First-principles data

[DFT-PBE] rocksalt NbC, (110) surface plane, 14.3 Å thick: average nearest-neighbour interatomic distance = 2.188 angstrom, slab thickness between the outermost nuclei = 12.67 angstrom, shortest interatomic distance = 2.086 angstrom
[hybrid DFT (HSE06)] Al₂AsSb (P3m1), neutral V(Al) (next to 1 As and 3 Sb), periodic cell with 36 atoms: M_tot per cell = 1 μB, largest local spin magnetic moment μ_spin = 0.128 μB